Simulation summary

When MoO₃ (#160) is calculated with r²SCAN+D4, the magnetic moment is 0.00 μB per atom.
We ran r²SCAN+D4 on AlSi₃C₃N (#20) and found that its magnetic moment is 0.00 μB per atom.
We ran DFT (r2SCAN) on CsRh₂S₂ (#139) (remark: the magnetic order is undecided) and found that its magnetic moment is 0.28 μB per atom.
When LuCuS₂ (#62) is calculated with r²SCAN+D4, the magnetic moment is 0.00 μB per atom.
When Cs₂SnI₆ double perovskite is calculated with r²SCAN+rVV10, the magnetic moment is 0.00 μB per atom.
When SnTa₂Se₄ (#160) is calculated with DFT-PBE, the magnetic moment is 0.00 μB per atom.
When Th3N4 (R-3m) is calculated with DFT (r2SCAN), the magnetic moment is 0.00 μB per atom.
When BiI₂Cl (#12) is calculated with r²SCAN+D4, the magnetic moment is 0.00 μB per atom.
When Na₂PtTe (#63) is calculated with r²SCAN+rVV10, the magnetic moment is 0.00 μB per atom.
When Li₃Ge₂ (#127) is calculated with DFT-PBEsol, the magnetic moment is 0.00 μB per atom.
When Sc2SnC (P63/mmc) is calculated with DFT (r2SCAN), the magnetic moment is 0.00 μB per atom.
We ran hybrid DFT (HSE06) on BaPbGa₄O₈ (#44) and found that its magnetic moment is 0.00 μB per atom.